Computed values

monoclinic Nb₂MoO₆ in P2/c
functional: r2SCAN+U
electron m* at 17° relative to the a–b plane normal: 1.2 m_0
effective mass of electrons at an angle of 17° to the crystallographic a axis: 2.1 m_0
electron effective mass along [010]: 7.8 m_0

triclinic MgV₂O₂F₆ in P1
functional: r2SCAN+U
m_e*[100]: 1.2 m_0

trigonal CaNbSbO₆ in P-31c
functional: r²SCAN
electron effective mass in the ab plane: 0.70 m_0
m_e* along c: 7.1 m_0

monoclinic Zn₃Mn₆O₁₆ in P2₁
functional: r2SCAN+U
electron effective mass along [010]: 13 m_0
m_e* (6° from [101]): 22 m_0
m_e* (6° from [10−1]): 26 m_0

monoclinic PbIn₂NpCl₈ in P2/m
functional: r2SCAN+rVV10
m_e* (18° from [101]): 5.1 m_0
m_e* (4° from [10−1]): 14 m_0

monoclinic Ga₄O₃(BO₃)₂ in C2/m
functional: r²SCAN
electron effective mass along [010]: 0.38 m_0
m_n* at 16° to the bc-plane normal: 0.46 m_0
electron m* at 16° relative to the c axis: 0.48 m_0

tetragonal IrTaO₄ in I4₁md
functional: r²SCAN
electron effective mass in the ab plane: 3.0 m_0
m_e* along c: 1.5 m_0

trigonal SnB₂O₃F₂ in P31m
functional: r²SCAN
electron effective mass in the ab plane: 1.3 m_0
m_e* along c: 1.1 m_0

monoclinic Ba₆AsSe₃S₂ in C2/m
functional: r2SCAN+rVV10
electron m* at 7° relative to the c axis: 17 m_0
m_n* at 7° to the bc-plane normal: 32 m_0
electron effective mass along [010]: 33 m_0

C20H18I4N4O2 in P-1
functional: r2SCAN+rVV10
m_e*[100]: 0.048 m_0
electron m* at 6° relative to the a–b plane normal: 8.8 m_0
effective mass of electrons normal to the (010) plane: 50 m_0

In2GeIBrCl2 in I4mm
functional: r2SCAN+rVV10
electron effective mass in the ab plane: 0.21 m_0
m_e* along c: 6.6 m_0

β-LiAsSe₂
functional: r²SCAN
electron effective mass along [010]: 0.14 m_0
m_e* along c: 1.0 m_0
m_e* (⊥ bc): 3.6 m_0

monoclinic K₂NdAcO₄ in P2/m
functional: r²SCAN
m_e* (10° from [101]): 0.63 m_0
electron effective mass along [010]: 0.74 m_0
m_e* (11° from [10−1]): 0.85 m_0

Sr8Ge3N4 in Cc
functional: r2SCAN+rVV10
m_n* at 2° to the bc-plane normal: 0.15 m_0
electron effective mass along [010]: 0.19 m_0
electron m* at 2° relative to the c axis: 0.21 m_0

orthorhombic PrTeI in Pmmn
functional: r2SCAN+rVV10
m_e*[100]: 0.34 m_0
electron effective mass along [010]: 0.36 m_0
m_e* along c: 1.4 m_0

orthorhombic Sr₅GeSb₂ in Pnma
functional: r2SCAN+rVV10
electron effective mass along [010]: 0.40 m_0
m_e* along c: 0.72 m_0
m_e*[100]: 0.90 m_0

orthorhombic Li₂S₂O₆·2H₂O in Pnma
functional: r2SCAN+rVV10
m_e*[100]: 1.6 m_0
electron effective mass along [010]: 1.6 m_0

orthorhombic manganous sulfide (MnS) in Amm2
functional: r²SCAN
m_e*[100]: 0.57 m_0
m_e* along c: 1.3 m_0
electron effective mass along [010]: 1.6 m_0

trigonal Cs₃RbCr₂O₈ in P-3m1
functional: r²SCAN
electron effective mass in the ab plane: 6.3 m_0
m_e* along c: 4.2 m_0

monoclinic Na₃Ba₂NpSe₆ in C2/m
functional: r2SCAN+rVV10
electron effective mass along [010]: 1.7 m_0
electron m* at 5° relative to the a–b plane normal: 2.5 m_0
effective mass of electrons at an angle of 5° to the crystallographic a axis: 14 m_0

monoclinic AuCrS₄ in P2/m
functional: r²SCAN
electron effective mass along [010]: 0.32 m_0
[10−1]-direction electron mass: 0.37 m_0
m_e* (21° from [101]): 6.3 m_0

triclinic Co(SO₄)₂ in P1
functional: r2SCAN+U
m_e* (10° from [111]): 15 m_0
m_e* (15° from [11−1]): 27 m_0

Sr4ZrTi3O12 in Pmmm
functional: r²SCAN
m_e*[100]: 0.69 m_0
electron effective mass along [010]: 0.92 m_0
m_e* along c: 1.0 m_0

trigonal Cs₃SrCd₂Br₉ in P-3m1
functional: r2SCAN+rVV10
electron effective mass in the ab plane: 0.27 m_0
m_e* along c: 0.39 m_0

Cs2CdH4 in Pnma
functional: r²SCAN
m_e*[100]: 0.54 m_0
electron effective mass along [010]: 0.55 m_0
m_e* along c: 1.5 m_0

triclinic MgMn₂(PO₄)₂F₂ in P1
functional: r2SCAN+U
effective mass of electrons at an angle of 6° to the crystallographic a axis: 1.8 m_0
m_e* (17° from [101]): 14 m_0

orthorhombic KMnBr₃ in Pnma
functional: r2SCAN+U+rVV10
electron effective mass along [010]: 0.72 m_0
m_e*[100]: 3.0 m_0

tetragonal Hg₂GeS₄ in I-4
functional: r²SCAN
electron effective mass in the ab plane: 0.19 m_0
m_e* along c: 0.22 m_0

orthorhombic elemental fluorine (F) in Cmce
functional: r2SCAN+rVV10
m_e* along c: 1.4 m_0
electron effective mass along [010]: 5.8 m_0
m_e*[100]: 6.1 m_0

Rb2SnBr6 in I4/m
functional: r2SCAN+rVV10
electron effective mass in the ab plane: 0.37 m_0
m_e* along c: 0.36 m_0

trigonal SrBiNbO₆ in P-31c
functional: r²SCAN
electron effective mass in the ab plane: 0.52 m_0

monoclinic Rb₃KTl₂Br₆ in C2/m
functional: r2SCAN+rVV10
effective mass of electrons at an angle of 3° to the crystallographic a axis: 0.49 m_0
electron effective mass along [010]: 0.50 m_0
electron m* at 3° relative to the a–b plane normal: 0.94 m_0